Computed values

## GeTa13Mo7Se39 [Pm]
r2SCAN results
shear modulus: 23 GPa
Young's modulus: 56 GPa

## CuZn2GaTe4 [I-42m]
HSE06 results
calculated band gap: 1.7 eV

## Cd2NbSbO7 [Imma]
r2SCAN results
volume: 13 Å³/atom

## InWO4 [Cmmm], element: O
r2SCAN+U results
energy of a vacancy of O in a face: 4.28 eV

## Zr8AgAl2Pb4N4 [Pm]
PBEsol results
net magnetic moment: 0.0 μB/atom

## BaY2Sc29S32 [P4/mmm]
r2SCAN results
net magnetic moment: 0.0 μB/atom

## RhPtSiAs [Pmn2_1]
r2SCAN results
formation energy: -0.6 eV/atom

## TaGaAs [P4/nmm]
r2SCAN results
calculated band gap: 0.0 eV

## Pt8AlSnGe6 [Pm]
r2SCAN results
volume: 17 Å³/atom

## CaCoN [P4_2/mmc], Va_{N}× center
r2SCAN results
change of the net moment by a vacancy: 0.00 μB

## Ba2P2S6 [P-3m1], (0001) surface
r2SCAN+rVV10 results
ionization energy: 5.5 eV

## Mo3Pd3C [C2/m]
revTPSS results
net magnetic moment: 0.0 μB/atom

## Zr9C6As4 [R-3m], (10-11)-oriented surface
r2SCAN results
remark: perhaps lowered by a distortion
surface energy: 1.6 J/m2

## Ba2AgAsSe [P6_3/mmc], (11-28)-oriented surface
r2SCAN+rVV10 results
surface energy: 0.7 J/m2

## NaHf4Cu2Si4As2Te2Cl [I4/mmm]
r2SCAN+rVV10 results
density: 7.66 g/cm³
energy above competing phases: 32 meV/atom
cohesive energy: 5.09 eV/atom
states at Fermi level: 0.14 per eV per atom

## Sc3Ti4WTc4Ru4 [Fm-3m]
r2SCAN results
energy above competing phases: 100 meV/atom
states at Fermi level: 0.83 per eV per atom